Calculated properties

[binary-encounter-Bethe (BEB) theory on G0W0 levels//ωB97X-D3(BJ)] gaseous SbBr, name: antimony monobromide (remark: not checked against measurements): peak position of the electron-impact ionization cross section = 52 eV
[binary-encounter-Bethe (BEB) theory on G0W0 levels//ωB97X-D3(BJ)] gaseous GaMe2(NH3), name: amminedimethylgallium (remark: not checked against measurements): peak position of the electron-impact ionization cross section = 69 eV
[binary-encounter-Bethe (BEB) theory on G0W0 levels//ωB97X-D3(BJ)] gaseous BiCl, name: bismuth monochloride (remark: not checked against measurements): peak position of the electron-impact ionization cross section = 54 eV
[binary-encounter-Bethe (BEB) theory on G0W0 levels//ωB97X-D3(BJ)] gaseous AlClBr, name: bromochloroaluminium (remark: not checked against measurements): peak position of the electron-impact ionization cross section = 60 eV
[binary-encounter-Bethe (BEB) theory on G0W0 levels//ωB97X-D3(BJ)] gaseous SbH2(NEtMe), name: (ethylmethylamido)dihydridoantimony (remark: not checked against measurements): peak position of the electron-impact ionization cross section = 66 eV
[binary-encounter-Bethe (BEB) theory on Hartree-Fock orbitals with an ωB97M-V threshold] gaseous Ti(O)H, name: hydridooxotitanium (remark: not checked against measurements; its ionization threshold is unsure): peak position of the electron-impact ionization cross section = 76 eV
[binary-encounter-Bethe (BEB) theory on G0W0 levels//ωB97X-D3(BJ)] gaseous SbH2(SiH3), name: dihydrido(silyl)antimony (remark: not checked against measurements): peak position of the electron-impact ionization cross section = 54 eV
[binary-encounter-Bethe (BEB) theory on G0W0 levels//ωB97X-D3(BJ)] gaseous ZnHPh, name: hydrido(phenyl)zinc (remark: not checked against measurements): peak position of the electron-impact ionization cross section = 74 eV
[binary-encounter-Bethe (BEB) theory on G0W0 levels//ωB97X-D3(BJ)] gaseous SiBrI3, name: bromotriiodosilane (remark: not checked against measurements): peak position of the electron-impact ionization cross section = 54 eV
[binary-encounter-Bethe (BEB) theory on G0W0 levels//ωB97X-D3(BJ)] gaseous BMe(NH2)2, name: diamino(methyl)borane (remark: not checked against measurements): peak position of the electron-impact ionization cross section = 74 eV
[binary-encounter-Bethe (BEB) theory on G0W0 levels//ωB97X-D3(BJ)] gaseous InMe(acac), name: (acetylacetonato)(methyl)indium (remark: not checked against measurements): peak position of the electron-impact ionization cross section = 78 eV
[binary-encounter-Bethe (BEB) theory on G0W0 levels//ωB97X-D3(BJ)] gaseous Ge(allyl)2, name: bis(allyl)germanium (remark: not checked against measurements): peak position of the electron-impact ionization cross section = 66 eV